Computed values

Q: What does r2SCAN give for a Zn atom (bonded to 4 O; 3.95 Å from the defect) at an O vacancy (charge +2; the missing O was bonded to 1 In and 3 Zn; nearest metals Zn at 2.2 Å, Zn at 2.2 Å, In at 2.6 Å, Zn at 2.6 Å and Zn at 3.5 Å) in amorphous In-Zn oxide (In:Zn = 1:3) (remark: such values missed their lab check; a learned potential made the glass; the sign means little, as η is near 1)?
A: The quadrupole coupling C_Q of ⁶⁷Zn is 28.4 MHz and the field-gradient asymmetry η is 0.96.

Q: What does r2SCAN give for a Zn atom (bonded to 4 O; 3.57 Å from the defect) at interstitial H (charge -1; as a hydroxyl; nearest metals Zn at 2.2 Å, Zn at 2.5 Å, Ga at 2.7 Å, Ga at 2.8 Å and Ga at 3.0 Å) in amorphous Ga-Zn oxide (Ga:Zn = 1:1) (remark: such values missed their lab check; a learned potential made the glass; metals trap two of the electrons)?
A: The quadrupole coupling C_Q of ⁶⁷Zn is 23.6 MHz and the field-gradient asymmetry η is 0.76.

Task: estimate the HSE06 on r²SCAN geometries result for a Zn atom (bonded to 4 O; 3.82 Å from the defect) at interstitial H (charge -1; as H on metal; nearest metals Ga at 1.6 Å, Ga at 2.0 Å, Ga at 2.5 Å, Ga at 3.1 Å and Zn at 3.4 Å) in a-Ga-Zn-O (cation ratio Ga:Zn = 2:1) (remark: such values missed their lab check; a learned potential made the glass; usually not the lowest form at this charge).
Answer: quadrupole coupling C_Q of ⁶⁷Zn -13.8 MHz

Q: What does HSE06 on r²SCAN geometries give for a Zn atom (bonded to 4 O; 3.69 Å from the defect) at an O vacancy (charge +2; the missing O was bonded to 1 Ga and 3 Zn; nearest metals Zn at 2.5 Å, Zn at 2.7 Å, Zn at 2.8 Å, Zn at 2.9 Å and Ga at 3.0 Å) in a-Ga-Zn-O (cation ratio Ga:Zn = 1:2) (remark: such values missed their lab check; a learned potential made the glass; includes a lasting rearrangement of the glass; the sign means little, as η is near 1)?
A: The quadrupole coupling C_Q of ⁶⁷Zn is -25.6 MHz.

Q: What does HSE06 on r²SCAN geometries give for a Zn atom (bonded to 4 O; 2.49 Å from the defect) at interstitial H (charge -1; as a hydroxyl; nearest metals In at 2.5 Å, Zn at 2.5 Å, In at 2.6 Å, In at 2.7 Å and In at 3.0 Å) in amorphous In-Zn oxide (In:Zn = 2:1) (remark: such values missed their lab check; a learned potential made the glass; it may ionize in a larger cell; metals trap two of the electrons, and in HSE06 such forms are almost never as stable as charge +1)?
A: The quadrupole coupling C_Q of ⁶⁷Zn is 14.7 MHz.

Task: estimate the HSE06 on r²SCAN geometries result for a Zn atom (bonded to 5 O; 2.83 Å from the defect) at an O vacancy holding two H (charge +2; as one H on metal and a hydroxyl; the missing O was bonded to 1 Ga and 3 Zn; nearest metals Ga at 1.7 Å, Zn at 2.1 Å, Zn at 2.1 Å, Zn at 2.3 Å and Zn at 3.4 Å) in amorphous Ga-Zn oxide (Ga:Zn = 1:5) (remark: such values missed their lab check; a learned potential made the glass).
Answer: quadrupole coupling C_Q of ⁶⁷Zn -20.6 MHz

Task: estimate the r2SCAN result for a Zn atom (bonded to 5 O; to 4 O without the defect; 3.82 Å from the defect) at an O vacancy holding two H (charge 0; as two H on metals; the missing O was bonded to 2 In, 1 Ga and 1 Zn; nearest metals Zn at 2.1 Å, In at 2.2 Å, Ga at 2.3 Å, In at 2.4 Å and In at 3.3 Å) in amorphous indium gallium zinc oxide with an atomic ratio of In:Ga:Zn = 1:2:1 (remark: such values missed their lab check; a learned potential made the glass).
Answer: quadrupole coupling C_Q of ⁶⁷Zn -23.9 MHz and field-gradient asymmetry η 0.44

Q: What does HSE06 on r²SCAN geometries give for a Zn atom (bonded to 4 O; 2.60 Å from the defect) at interstitial H (charge -1; as a hydroxyl; nearest metals Zn at 2.5 Å, Zn at 2.6 Å, Ga at 2.6 Å, Zn at 2.7 Å and Zn at 3.0 Å) in amorphous indium gallium zinc oxide with an atomic ratio of In:Ga:Zn = 5:1:6 (remark: such values missed their lab check; a learned potential made the glass; it may ionize in a larger cell; metals trap two of the electrons, and in HSE06 such forms are almost never as stable as charge +1; includes a lasting rearrangement of the glass)?
A: The quadrupole coupling C_Q of ⁶⁷Zn is 19.8 MHz.

Q: What does r2SCAN give for a Zn atom (bonded to 4 O; 3.62 Å from the defect) at interstitial H (charge -1; as a hydroxyl; nearest metals Zn at 2.5 Å, Zn at 2.5 Å, Zn at 2.7 Å, Ga at 2.8 Å and In at 3.1 Å) in amorphous indium gallium zinc oxide with an atomic ratio of In:Ga:Zn = 1:1:2 (remark: such values missed their lab check; a learned potential made the glass; it may ionize in a larger cell; metals trap two of the electrons, and in HSE06 such forms are almost never as stable as charge +1; includes a lasting rearrangement of the glass)?
A: The quadrupole coupling C_Q of ⁶⁷Zn is 19.6 MHz and the field-gradient asymmetry η is 0.22.

Q: What does LAK on r²SCAN geometries give for a Zn atom (bonded to 4 O; 3.24 Å from the defect) at interstitial H (charge -1; as a hydroxyl; nearest metals Ga at 2.3 Å, Zn at 2.6 Å, Ga at 2.6 Å, In at 2.8 Å and In at 2.8 Å) in amorphous indium gallium zinc oxide with an atomic ratio of In:Ga:Zn = 2:1:3 (remark: such values missed their lab check; a learned potential made the glass; metals trap two of the electrons, and in HSE06 such forms are almost never as stable as charge +1; includes a lasting rearrangement of the glass; the sign means little, as η is near 1)?
A: The quadrupole coupling C_Q of ⁶⁷Zn is 19.0 MHz.

Task: estimate the r2SCAN result for a Zn atom (neighbours O at 2.02, 2.06, 2.08 and 2.31 Å; H at 1.65 Å; nearest metal Zn at 3.02 Å; 1.65 Å from the defect) at interstitial H (charge -1; as H on metal; nearest metals Zn at 1.7 Å, Zn at 1.8 Å, In at 2.9 Å, Zn at 3.0 Å and Zn at 3.2 Å) in a-In-Zn-O (cation ratio In:Zn = 1:2) (remark: such values missed their lab check; a learned potential made the glass; usually not the lowest form at this charge).
Answer: quadrupole coupling C_Q of ⁶⁷Zn -10.3 MHz and field-gradient asymmetry η 0.81

Q: What does r2SCAN give for a Zn atom (bonded to 4 O at 1.90 to 2.20 Å) in a-In-Zn-O (cation ratio In:Zn = 1:5) (defect-free, quenched sample 5) (remark: such values missed their lab check; a learned potential made the glass; the sign means little, as η is near 1)?
A: The quadrupole coupling C_Q of ⁶⁷Zn is -24.7 MHz and the field-gradient asymmetry η is 0.98.

Q: What does HSE06 on r²SCAN geometries give for a Zn atom (bonded to 5 O; 3.84 Å from the defect) at interstitial H (charge -1; as H on metal; nearest metals In at 1.8 Å, Zn at 1.9 Å, Zn at 2.5 Å, Zn at 3.0 Å and Zn at 3.0 Å) in amorphous indium gallium zinc oxide with an atomic ratio of In:Ga:Zn = 1:3:6 (remark: such values missed their lab check; a learned potential made the glass; usually not the lowest form at this charge)?
A: The quadrupole coupling C_Q of ⁶⁷Zn is -6.8 MHz.

Q: What does HSE06 on r²SCAN geometries give for a Zn atom (bonded to 5 O at 2.01 to 2.23 Å) in amorphous indium gallium zinc oxide with an atomic ratio of In:Ga:Zn = 5:1:3 (defect-free, quenched sample 5) (remark: such values missed their lab check; a learned potential made the glass)?
A: The quadrupole coupling C_Q of ⁶⁷Zn is 9.0 MHz.

Task: estimate the r2SCAN result for a Zn atom (bonded to 4 O; to 5 O without the defect; 3.60 Å from the defect) at interstitial H (charge -1; as H on metal; nearest metals Zn at 1.6 Å, Zn at 1.7 Å, Ga at 3.0 Å, Ga at 3.1 Å and Zn at 3.6 Å) in amorphous In-Ga-Zn oxide (In:Ga:Zn = 1:1:4) (remark: such values missed their lab check; a learned potential made the glass; usually not the lowest form at this charge).
Answer: quadrupole coupling C_Q of ⁶⁷Zn 22.7 MHz and field-gradient asymmetry η 0.57

Task: estimate the LAK on r²SCAN geometries result for a Zn atom (with a share of the trapped electrons; neighbours O at 1.98, 1.98 and 2.12 Å; nearest metal Zn at 2.50 Å; 2.16 Å from the defect) at an O vacancy holding one H (charge -1; as H on metal; the missing O was bonded to 1 In and 3 Zn; nearest metals Zn at 2.2 Å, Zn at 2.2 Å, Zn at 2.2 Å, In at 2.3 Å and Zn at 2.7 Å) in a-In-Zn-O (cation ratio In:Zn = 1:1) (remark: such values missed their lab check; a learned potential made the glass; it may ionize in a larger cell; metals trap two of the electrons, and in HSE06 such forms are almost never as stable as charge +1).
Answer: quadrupole coupling C_Q of ⁶⁷Zn 20.6 MHz and field-gradient asymmetry η 0.31

Task: estimate the LAK on r²SCAN geometries result for a Zn atom (bonded to 4 O; to 5 O without the defect; 2.27 Å from the defect) at an O vacancy (charge 0; the missing O was bonded to 2 Ga and 1 Zn; nearest metals Ga at 1.4 Å, Ga at 1.6 Å, Zn at 2.3 Å, Ga at 2.8 Å and Ga at 3.2 Å) in a-Ga-Zn-O (cation ratio Ga:Zn = 5:1) (remark: such values missed their lab check; a learned potential made the glass).
Answer: quadrupole coupling C_Q of ⁶⁷Zn 24.6 MHz

Q: What does HSE06 on r²SCAN geometries give for a Zn atom (bonded to 4 O at 1.92 to 2.04 Å) in amorphous indium gallium zinc oxide with an atomic ratio of In:Ga:Zn = 1:4:1 (defect-free, quenched sample 6) (remark: such values missed their lab check; a learned potential made the glass)?
A: The quadrupole coupling C_Q of ⁶⁷Zn is -22.9 MHz.

Task: estimate the r2SCAN result for a Zn atom (bonded to 4 O; to 5 O without the defect; 2.38 Å from the defect) at an O vacancy with one H 3.5 Å away (charge -1; as H on metal; the missing O was bonded to 3 In and 1 Zn; the metals nearest to the vacant site are Zn at 1.5 Å, Zn at 1.7 Å, Zn at 1.8 Å, Zn at 2.4 Å and Zn at 3.2 Å) in amorphous InGaZnO4 (remark: such values missed their lab check; a learned potential made the glass; metals trap two of the electrons, and in HSE06 such forms are almost never as stable as charge +1; includes a lasting rearrangement of the glass).
Answer: quadrupole coupling C_Q of ⁶⁷Zn 26.8 MHz and field-gradient asymmetry η 0.29

Task: estimate the r2SCAN result for a Zn atom (bonded to 4 O at 1.93 to 2.05 Å) in a-In-Zn-O (cation ratio In:Zn = 5:1) (defect-free, quenched sample 3) (remark: such values missed their lab check; a learned potential made the glass).
Answer: quadrupole coupling C_Q of ⁶⁷Zn 21.2 MHz and field-gradient asymmetry η 0.76

Q: What does r2SCAN give for a Zn atom (bonded to 4 O at 1.88 to 2.05 Å) in amorphous indium gallium zinc oxide with an atomic ratio of In:Ga:Zn = 4:1:1 (defect-free, quenched sample 7) (remark: such values missed their lab check; a learned potential made the glass)?
A: The quadrupole coupling C_Q of ⁶⁷Zn is 21.5 MHz and the field-gradient asymmetry η is 0.39.

Task: estimate the r2SCAN result for a Zn atom (bonded to 6 O; to 5 O without the defect; 2.17 Å from the defect) at interstitial H (charge -1; as a hydroxyl; nearest metals Zn at 2.2 Å, In at 2.4 Å, In at 2.6 Å, In at 2.8 Å and Ga at 3.3 Å) in amorphous indium gallium zinc oxide with an atomic ratio of In:Ga:Zn = 2:3:1 (remark: such values missed their lab check; a learned potential made the glass; metals trap two of the electrons, and in HSE06 such forms are almost never as stable as charge +1).
Answer: quadrupole coupling C_Q of ⁶⁷Zn 3.9 MHz and field-gradient asymmetry η 0.75

Task: estimate the r2SCAN result for a Zn atom (bonded to 4 O at 2.00 to 2.08 Å) in amorphous In-Ga-Zn oxide (In:Ga:Zn = 3:1:1) (defect-free, quenched sample 7) (remark: such values missed their lab check; a learned potential made the glass).
Answer: quadrupole coupling C_Q of ⁶⁷Zn 19.5 MHz and field-gradient asymmetry η 0.31